Calculated properties

DFT (r2SCAN) gives Al on Pd's site in amorphous Pd80Si20 (mean over sites) (remark: not checked against measurements; a learned potential made the glass; some hops end in hardly any well; sites were chosen for an easy hop of the host's atom) an E_m into a neighbouring V_Pd of 0.22 eV.